Simulation summary

TiSiC2 (space group P3m1, trigonal) (+1.2% (0001) biaxial strain) was studied in PBE, where its mean atomic volume equals 12 Å3/atom. Within PET-MAD-S 1.6 (machine-learned potential), TeSe (space group Cmcm, orthorhombic) is found to have a mean atomic volume of 27 Å3/atom.